InGaZnO<sub>4</sub> (amorphous, quench rate = 270 K/ps), O atom (bonded to 1 In, 1 Ga and 2 Zn; 3.50 Å from the defect) at interstitial H (charge +1; as a hydroxyl; nearest metals In at 2.4 Å, In at 2.6 Å, Zn at 2.8 Å, Zn at 2.8 Å and Ga at 2.8 Å); DFT-r2SCAN (remark: such values missed their lab check; a learned potential made the glass); nuclear quadrupole coupling constant C_Q of ¹⁷O: 1.49 MHz; EFG asymmetry parameter η: 0.57